Ta6NbMo (space group Cmmm), neutral Nb-on-Mo antisite, 32-atom cell, from the pure elements by r2SCAN+SOC (remark: doubtful: it includes the strain energy of another functional's geometry) -> E_f 0.28 eV
TiBr2I (space group Ama2), neutral titanium vacancy defect, 32-site supercell, all Δμ = 0 relative to the elemental phases by rVV10 -> E_f 1.95 eV
TiSn2PtS8 (space group P2/m), neutral S vacancy (next to 2 Sn and 1 Ti), 24-atom cell, from the pure elements by HSE06+D3(BJ) (remark: doubtful: it includes the strain energy of another functional's geometry) -> E_f 2.16 eV
Hf2Co3Si4 (space group P21/c), neutral Co vacancy (6-fold site), 36-atom cell, from the pure elements by SevenNet-l3i5 (machine-learned potential) -> E_f 1.92 eV
Sr2Pt4Zn3Al (space group P-4m2), neutral Zn vacancy (4-fold site), 40-atom cell, from the pure elements by HSE06 (remark: doubtful: it includes the strain energy of another functional's geometry) -> E_f 1.44 eV
CdZnGeO4 (space group Cm), neutral oxygen vacancy defect (site 2 of 8), 28-site supercell, all Δμ = 0 relative to the elemental phases by vdW-DF-C09 (remark: doubtful: it includes the strain energy of another functional's geometry) -> E_f 3.37 eV
Ir3RhAl6 intermetallic (space group P3m1), neutral aluminum vacancy defect (site 1 of 6), 30-site supercell, all Δμ = 0 relative to the elemental phases by r2SCAN -> E_f 3.42 eV
Fe2RhPd (space group P4/mmm), neutral Pd vacancy, 32-atom cell, from the pure elements by r2SCAN+rVV10 (remark: doubtful: it includes the strain energy of another functional's geometry) -> E_f 2.42 eV
Zr4BN3 (space group Pm-3m), neutral N vacancy, 32-atom cell, from the pure elements by HSE06 (remark: doubtful: it includes the strain energy of another functional's geometry) -> E_f 3.44 eV
LaAu9Zn3 intermetallic (space group P-1), neutral interstitial gold, 26-site supercell, all Δμ = 0 relative to the elemental phases by PET-OMAD-S (machine-learned potential) -> E_f 1.53 eV
vanadium molybdenum platinum silicide VMoPt4Si6 (space group Pm), neutral interstitial nitrogen, 24-site supercell, all Δμ = 0 relative to the elemental phases by PET-OMat-S (machine-learned potential) -> E_f 0.94 eV
Hf5Ru6Sn intermetallic (space group Immm), neutral interstitial boron, 24-site supercell, all Δμ = 0 relative to the elemental phases by PBEsol -> E_f 1.76 eV
Au4Cu3 intermetallic (space group I4/mmm), neutral gold-on-copper antisite defect (13-fold site), 35-atom cell, Cu-rich growth conditions by HSE06 (remark: doubtful: it includes the strain energy of another functional's geometry) -> E_f 0.27 eV
V4AuAlC2 (space group P-6m2), neutral C vacancy, 32-atom cell, from the pure elements by r2SCAN+SOC (remark: doubtful: it includes the strain energy of another functional's geometry) -> E_f 2.93 eV
magnesium tin zinc oxide MgSn2ZnO4 (space group Pm), neutral oxygen vacancy defect (site 1 of 4), 32-site supercell, all Δμ = 0 relative to the elemental phases by HSE06+D3(BJ) (remark: doubtful: it includes the strain energy of another functional's geometry) -> E_f 4.33 eV
Mg3Y3IrPt2 intermetallic (space group P31m), neutral platinum-on-magnesium antisite defect, 27-site supercell, all Δμ = 0 relative to the elemental phases by r2SCAN+SOC (remark: doubtful: it includes the strain energy of another functional's geometry) -> E_f -0.46 eV
titanium boride Ti3B2 (space group P4/mbm), neutral interstitial carbon, 30-atom cell, B-rich growth conditions by r2SCAN -> E_f -0.42 eV
TiPt5P (space group P4/mmm), neutral Ti vacancy, 28-atom cell, from the pure elements by r2SCAN+D3(BJ)-ATM -> E_f 2.52 eV
MgZnHfO4 (space group Imma), neutral Zn-on-Mg antisite, 28-atom cell, from the pure elements by MACE-MPA-0 (machine-learned potential) -> E_f 2.82 eV
Sn4S3Se2Te3 (space group P3m1), neutral sulfur-on-tin antisite defect (site 1 of 4), 36-site supercell, all Δμ = 0 relative to the elemental phases by rVV10 -> E_f 0.93 eV
InAlSb2 (space group R3m), neutral In-on-Al antisite (site 1 of 2), 32-atom cell, from the pure elements by PBEsol -> E_f 0.06 eV
CaLa2In9 intermetallic (space group P4/mmm), neutral lanthanum vacancy defect, 24-site supercell, all Δμ = 0 relative to the elemental phases by MS0 (remark: doubtful: it includes the strain energy of another functional's geometry) -> E_f 3.08 eV
Sr2Ti2O5 (space group P4/mmm), neutral Ti vacancy, 36-atom cell, from the pure elements by PBEsol -> E_f 3.43 eV
Hf5Pt3 intermetallic (space group P6_3/mcm), neutral hafnium vacancy defect (5-fold site), 32-atom cell, Hf-rich growth conditions by PBEsol -> E_f 3.30 eV
Ni3AgAl4 intermetallic (space group P4/mmm), neutral nickel-on-silver antisite defect, 32-site supercell, all Δμ = 0 relative to the elemental phases by PBEsol -> E_f -0.58 eV
Zr6MnIn2 intermetallic (space group P-62m), neutral zirconium vacancy defect (14-fold site), 27-site supercell, all Δμ = 0 relative to the elemental phases by PBEsol -> E_f 3.09 eV
manganese selenide (MnSe) (space group I-4m2), neutral selenium vacancy defect, 32-atom cell, Se-rich growth conditions by r2SCAN -> E_f 4.15 eV
RuPtAl4 intermetallic (space group R-3m), neutral ruthenium-on-aluminum antisite defect (4-fold site), 24-site supercell, all Δμ = 0 relative to the elemental phases by HSE06 (remark: doubtful: it includes the strain energy of another functional's geometry) -> E_f 2.21 eV
cadmium zinc sulfide Cd2ZnS3 (space group Pmn2_1), neutral zinc-on-cadmium antisite defect (site 2 of 2), 24-site supercell, all Δμ = 0 relative to the elemental phases by PET-OMat-S+D3(BJ) (machine-learned potential) -> E_f -0.28 eV
GaAl2N2As (space group P1), neutral arsenic vacancy defect (site 1 of 2), 24-site supercell, all Δμ = 0 relative to the elemental phases by SCAN (remark: doubtful: it includes the strain energy of another functional's geometry) -> E_f 1.49 eV
Ba4Au3Al intermetallic (space group Pmm2), neutral interstitial oxygen, 32-site supercell, all Δμ = 0 relative to the elemental phases by HSE06 (remark: doubtful: it includes the strain energy of another functional's geometry) -> E_f -4.82 eV
Ba2H3I (space group P-3m1), neutral iodine vacancy defect, 24-site supercell, all Δμ = 0 relative to the elemental phases by optB88-vdW (remark: doubtful) -> E_f 5.41 eV